{"compound": "NbTiSi4", "space_group": "No. 22", "method": "PET-OMat-S (machine-learned potential)", "bulk modulus [GPa]": 157}
{"compound": "TiMoC", "space_group": "No. 156", "method": "TPSS", "energy of formation [eV/atom]": -0.52}